Computed values

DFT-r2SCAN predicts that a neutral vacancy on the Ni sublattice in TiPd6Ni (P4/mmm) (32 atoms/cell) has a N(E) within ~0.4 eV of E_F of 0.860 states/eV per atom, a DOS spin polarization near E_F of -17.52 % and a maximum site-projected spin moment of 1.183 Bohr magnetons.
DFT-PBEsol predicts that TiMoAl6 (P4/mmm) has a N(E) within ~0.4 eV of E_F of 0.391 states/eV per atom.
WC predicts that Mo substituting for Bi (site 1 of 2) in monoclinic BaBiO3 (C2/m) (1 in 6) has a N(E) within ~0.4 eV of E_F of 0.103 states/eV per atom.
HSE03 predicts that Au substituting for Ag (13-fold site) in Ag4CuIn (P4/mmm) (1 in 16) has a N(E) within ~0.4 eV of E_F of 0.261 states/eV per atom.
DFT-r2SCAN gives Fe5Ni4Ir2Ga (P1) a N(E) within ~0.4 eV of E_F of 0.554 states/eV per atom, a DOS spin polarization near E_F of -44.72 % and a maximum site-projected spin moment of 3.171 Bohr magnetons.
DFT-r2SCAN gives Lu5ScIn2O (I4mm) a N(E) within ~0.4 eV of E_F of 0.880 states/eV per atom and a ΔH_mix relative to Sc6In2O (Fm-3m) and Lu6In2O (Fm-3m) of 5.448 meV/atom.
rMS-RPBEl gives Sc5SiS5 (C2/m) a N(E) within ~0.4 eV of E_F of 0.213 states/eV per atom.
DFT-r2SCAN predicts that substitutional Mn on the Ti site in D022 TiAl3 (1/9 substitution) has a N(E) within ~0.4 eV of E_F of 0.420 states/eV per atom, a DOS spin polarization near E_F of 0.86 % and a maximum site-projected spin moment of 2.918 Bohr magnetons.
SOGGA predicts that La6C2BiSb (Fm-3m) has a N(E) within ~0.4 eV of E_F of 0.716 states/eV per atom, a G_VRH of 41.76 GPa, a modulus of elasticity (Hill average) of 104.1 GPa, a ΔH_mix relative to La3CSb (Pm-3m) and La3CBi (Pm-3m) of 0.826 meV/atom, a Poisson's ratio ν_H in the Hill approximation of 0.247 and a longitudinal sound speed in the polycrystalline material of 4.102 km/s.
r²SCAN+D3(BJ)-ATM predicts that Sr2PdCu3Sn4 (P-4m2) has a N(E) within ~0.4 eV of E_F of 0.410 states/eV per atom.
DFT-r2SCAN gives Ba2ScSnO6 (Fm-3m) a N(E) within ~0.4 eV of E_F of 0.712 states/eV per atom.
DFT-HSE06 predicts that a neutral Pt-on-Au antisite in Pt5Au4 (I4/mmm) (27 atoms/cell) (remark: doubtful) has a N(E) within ~0.4 eV of E_F of 0.664 states/eV per atom.